First-principles data

compound	space group	case	theory	remark	result
Cu	Fm-3m	solute Mo on the (111) surface, unreconstructed, with the A step (close-packed, with a square microfacet), on the vicinal (557) surface with terraces 12.4 Å wide, one Mo per 7.6 Å of step	RPBE on rescaled PBEsol geometries	not checked against measurements; relaxed with another moment than this method's	binding energy to the step (from its best terrace site to its best step site, positive if it gathers at steps) 0.19 eV; change in the step energy per length (on moving the Mo from the terrace to the step) -25 meV/Å; log10 of the ratio of its best step site's occupancy to its best terrace site's (dilute Boltzmann estimate at 25 °C) 3.3; log10 of the ratio of its best step site's occupancy to its best terrace site's (dilute Boltzmann estimate at 200 °C) 2.1; log10 of the ratio of its best step site's occupancy to its best terrace site's (dilute Boltzmann estimate at 400 °C) 1.4
ruthenium	P63/mmc	C adatom on the (0001) surface, unreconstructed, B-type step (close-packed, triangular microfacet) on the vicinal (01-19) surface, mean terrace width 10.5 Å, alternating A and B steps, one C per 8.1 Å of step edge	r2SCAN+rVV10 on rescaled PBEsol geometries	not checked against measurements	binding energy to the step (from its best terrace site to its best step site, positive if it gathers at steps) -0.28 eV; change in the step energy per length (on moving the C from the terrace to the step) 34 meV/Å; log10 of the ratio of its best step site's occupancy to its best terrace site's (dilute Boltzmann estimate at 25 °C) -4.7; log10 of the ratio of its best step site's occupancy to its best terrace site's (dilute Boltzmann estimate at 200 °C) -2.9; log10 of the ratio of its best step site's occupancy to its best terrace site's (dilute Boltzmann estimate at 400 °C) -2.1
Pt	Fm-3m	adsorbed atomic S on the (111) surface, unreconstructed, with the A step (close-packed, with a square microfacet), on the vicinal (557) surface with terraces 13.6 Å wide, one S per 8.3 Å of step	RPBE on rescaled PBEsol geometries	not checked against measurements	binding energy to the step (from its best terrace site to its best step site, positive if it gathers at steps) 0.15 eV; change in the step energy per length (on moving the S from the terrace to the step) -18 meV/Å; log10 of the ratio of its best step site's occupancy to its best terrace site's (dilute Boltzmann estimate at 25 °C) 2.5; log10 of the ratio of its best step site's occupancy to its best terrace site's (dilute Boltzmann estimate at 200 °C) 1.6; log10 of the ratio of its best step site's occupancy to its best terrace site's (dilute Boltzmann estimate at 400 °C) 1.1
molybdenum	Im-3m	aluminum as a solute on the (110) face, Al line density of one atom per 8.1 Å of ledge, unreconstructed vicinal (5 4 -1) face with ledges along [1-11] and terraces 11.5 Å across	RPBE on rescaled PBEsol geometries	not checked against measurements; the binding is too near zero to tell its sign	binding energy to the step (from its best terrace site to its best step site, positive if it gathers at steps) 0.05 eV; change in the step energy per length (on moving the Al from the terrace to the step) -6 meV/Å; log10 of the ratio of its best step site's occupancy to its best terrace site's (dilute Boltzmann estimate at 25 °C) 0.8; log10 of the ratio of its best step site's occupancy to its best terrace site's (dilute Boltzmann estimate at 200 °C) 0.5; log10 of the ratio of its best step site's occupancy to its best terrace site's (dilute Boltzmann estimate at 400 °C) 0.4